{"compound": "bare TiN(100) versus amorphous HfO2 with 6.7 OH per nm²", "system": "initial uptake of MoO2Cl2 after the inhibitor pyridine (100 Pa; a layer with a one-molecule gap in each cell wherever it stays), precursor partial pressure 10 Pa", "method": "transition-state theory on r²SCAN+rVV10 (no better than guessing on published processes)", "remark": "this method missed its lab check on sticking probabilities; first steps on ideal surfaces, not a film's selectivity; one patch of a glass that a learned potential made; this approach missed its lab check on selectivity; uptake on TiN(100) is rough", "decades of uptake selectivity, TiN(100) over HfO2, at 250 °C": 0.0}